{"compound": "monoclinic zirconium oxide", "space_group": "#14", "system": "carbon–lanthanum complex (C_O–La_Zr), minimum-energy configuration at every charge state", "method": "DD-r2SCAN", "remark": "not checked against measurements", "lowest principal elastic dipole moment at charge -1 and EF = Ev (positive sign: defect expands the lattice) [eV]": 17.5, "intermediate principal value of the force dipole tensor (elastic dipole, positive for dilation of the crystal) in the -1 charge state, EF at the valence band top [eV]": 21.2, "largest principal value of the elastic dipole tensor in charge state -1 with the Fermi level at the VBM (positive for lattice expansion) [eV]": 30.4}
{"compound": "low quartz (silicon(IV) oxide)", "system": "iridium at the silicon position (Ir_Si), charge -2, spin 1/2, about C1 symmetry, nucleus: O with 1 Si at 1.58 Å and 1 Ir at 1.99 Å, 1.99 Å from the atom with the most spin", "method": "r2SCAN on HSE06 geometries", "remark": "in a test radical the isotropic part was over 25% off the all-electron value", "¹⁷O A_iso [MHz]": -5.12, "¹⁷O dipolar hyperfine coupling T (A∥ = a_iso + 2T) [MHz]": -14.9}
{"compound": "amorphous multicomponent oxide with In, Ga and Zn cations in a mole ratio of 2:3:1", "system": "O atom (bonded to 1 In, 2 Ga and 1 Zn; to 1 In, 1 Ga and 1 Zn without the defect; 3.61 Å from the defect) at an O vacancy holding one H (charge -1; as H on metal; the missing O was bonded to 1 In, 2 Ga and 1 Zn; nearest metals Zn at 1.6 Å, Ga at 2.0 Å, Ga at 2.1 Å, In at 2.5 Å and Ga at 2.9 Å)", "method": "DFT (r2SCAN)", "remark": "not checked against measurements; a learned potential made the glass; it may ionize in a larger cell; metals trap two of the electrons, and in HSE06 such forms are almost never as stable as charge +1; without the cell's charged background, about 0.2 eV higher per unit of positive charge; with the core hole its sign may differ", "O 1s binding energy shift in the initial-state approximation, relative to the O mean in the pristine film [eV]": -0.29, "initial-state O 1s core-level binding energy shift relative to the same atom in the defect-free structure [eV]": 0.18}
{"compound": "In-Ga-O in the amorphous phase (In:Ga at. ratio 3:1)", "system": "In atom (bonded to 6 O at 2.03 to 2.33 Å), quenched sample no. 8, free of defects", "method": "HSE06 on r2SCAN geometries", "remark": "such values missed their lab check, which had only other elements; a learned potential made the glass", "¹¹⁵In C_Q [MHz]": 193}
{"compound": "gaseous Hf(N(CH3)2)2(C2H5)Cp", "method": "ωB97X-D3(BJ)", "dipole moment μ [D]": 1.32}
{"compound": "added sulfur atom in amorphous WSi2", "system": "averaged over the simulated samples", "method": "DFT (r2SCAN)", "remark": "not checked against measurements; a learned potential made the glass", "zero-point correction to the activation energy of permeation (from triplet S2 gas) [eV]": 0.02}
{"compound": "aqueous oxidation of the Si-Sb bond of SiH2(OH)-SbH2 (a cluster model of antimony-doped silicon) by peracetic acid with HF", "system": "extra explicit H2O: 3, etchant: 1 M and preassociated, oxidation: single-step", "method": "ωB97M-V/C-PCM//B3LYP-D4", "remark": "this method missed its lab check", "Gibbs free energy barrier at 25 °C (largest rise from the reactants or any preceding minimum) [kJ mol⁻¹]": 81.6, "log₁₀(k_TST/s⁻¹) per bond (25 °C, [preassociated etchant] = 1 M)": -1.5}
{"compound": "non-crystalline HfO2 carrying 6.7 fluorine atoms per nm² of surface", "system": "Ga atom (bonded to 3 C, and to O of the surface) of intact adsorbed GaMe3, at a coverage of 0.84/nm²", "method": "r2SCAN ΔSCF on r2SCAN+rVV10 geometries", "remark": "its lab check passed, but had no case like this; one small patch, and a learned potential made the glass; the surface is metastable, as it has a lower form; its calibration, in a metal, may not carry over", "Ga 2p3/2 core-level binding energy (CLBE, from the surface's pre-adsorption vacuum level, aligned to one measured peak) [eV]": 1122.38}
{"compound": "pseudomorphic Si0.5Ge0.5 on Si(001)", "system": "Si atom (bonded to 3 Si at 2.34 to 2.48 Å; 2.0 Å from the defect's centre; 7.7 Å into the Si0.5Ge0.5 from the other interface) at a Ge vacancy (charge 0; 7.8 Å into the Si0.5Ge0.5 from the interface) in a stack", "method": "PBEsol ΔSCF on HSE06 geometries", "remark": "atoms' shifts narrowly missed their lab check; one small model of the interface; the frozen core made Si's shifts 12% too large in test molecules", "Si 2p core-level shift relative to the mean binding energy inside defect-free Si0.5Ge0.5 [eV]": -0.14, "initial-state Si 2p CLS vs. the mean line of the defect-free Si0.5Ge0.5 interior [eV]": 0.22, "screening contribution to the Si 2p core-level shift, referenced to the average inside the Si0.5Ge0.5 without the defect [eV]": -0.36}
{"compound": "Cu substituting for Ni at the coincidence interface of NiAl(110) with N-terminated wurtzite AlN(000-1)", "system": "substituting on the most open Ni site, one solute atom per 0.93 nm², matched at 8:11 surface cells, rotated by 12.4°, AlN strained by 3.7% and -2.7%", "method": "DFT (r2SCAN)", "remark": "not checked against measurements; an idealized interface, with no sites tried inside the AlN", "segregation energy relative to a substitutional site in bulk NiAl (negative = favorable segregation) [eV]": -0.56}
{"compound": "O vacancy with 2 N in place of 2 O beside it near the interface of amorphous Al2O3 on β-Ga2O3(-201)", "system": "1.1 Å from interface 1 on the β-Ga2O3 side", "method": "hybrid DFT (HSE06)", "remark": "one site in one model; involves a charge at which two N have bonded as N2 or its anion; the defect moves or rebonds away from this site; includes a wider rearrangement of the stack; this method missed its lab check", "(+6/+4) charge-state transition level above the valence-band edge of β-Ga2O3 [eV]": 1.80}
{"compound": "•N≡Ga3 dangling bond with an added Cl, near the interface of Si3N4 on polar-face Al0.25Ga0.75N", "system": "1.0 Å inside Al0.25Ga0.75N from interface 2, Si3N4/Al0.25Ga0.75N on the (000-1) N face", "method": "DFT (r2SCAN)", "remark": "one site in one model; shallow levels aren't counted; a lower structure may be missing; the passivant also bonds to other atoms; the passivant doesn't stay bonded at the defect; the defect moves or rebonds away from this site", "q(EF = E_VBM), Al0.25Ga0.75N [e]": 1, "q (EF at Al0.25Ga0.75N CBM) [e]": -2}
{"compound": "wurtzite ZnO", "space_group": "P63mc", "system": "Ag on Zn's site next to Sn on Zn's site, charge +2, spin 1/2, about C1 symmetry, nucleus: Zn with 4 O at 1.96 to 1.98 Å, 3.47 Å from the atom with the most spin", "method": "DD-PBE0 on HSE06 geometries", "remark": "the isotropic part lacks core polarization", "⁶⁷Zn Fermi contact parameter a [MHz]": -5.75, "⁶⁷Zn dipolar hyperfine coupling T (A∥ = a_iso + 2T) [MHz]": -0.88}
{"compound": "In-Zn-O in the amorphous phase (In:Zn at. ratio 1:2)", "system": "In atom (bonded to 6 O; 3.95 Å from the defect) at an O vacancy (charge +2; the missing O was bonded to 2 In and 2 Zn; nearest metals In at 2.2 Å, Zn at 2.2 Å, In at 2.3 Å, Zn at 2.8 Å and Zn at 3.4 Å)", "method": "LAK on r2SCAN geometries", "remark": "such values missed their lab check, which had only other elements; a learned potential made the glass", "¹¹⁵In C_Q [MHz]": 337}
{"compound": "Si dangling bond with two Si and one O back bonds near the Si(001)/HfSiO4 interface", "system": "0.7 Å into the Si from interface 1, the upper (001) face of Si against HfSiO4, total charge 0, reaction: Si-H + H′2 → Si-H′ + HH′", "method": "HISS + transition-state theory with a kT/h prefactor", "remark": "one path at one site in one model; the products have a lower arrangement; the same calculation in HSE06 missed its lab check", "log10 k_−1 (k_−1 in s⁻¹, reverse step, ZPE-corrected) at 125 °C": -12.8, "log10 k_−1 (k_−1 in s⁻¹, reverse step, ZPE-corrected) at 400 °C": -2.0}
{"compound": "Si (elemental silicon)", "space_group": "#227", "system": "Ar_i at the interstitial-type Frank partial, Burgers vector 1/3⟨111⟩, line along ⟨110⟩, fault plane (111), core structure: 5/7 ring, with every atom fourfold, one defect per 15.4 Å of line", "method": "HSE06 on r2SCAN geometries", "remark": "not checked against measurements", "thermodynamically stable defect charge state at the core, midgap Fermi level [e]": 0.00, "thermodynamically stable defect charge state in bulk, midgap Fermi level [e]": 0.00, "charge transition level ε(0/-1) at the dislocation core, relative to the bulk VBM [eV]": 0.71, "+2/+1 charge-state transition energy in the bulk crystal, away from the dislocation, referenced to the bulk valence band edge [eV]": 0.14, "+1/0 charge-state transition energy in the bulk crystal, away from the dislocation, referenced to the bulk valence band edge [eV]": 0.29}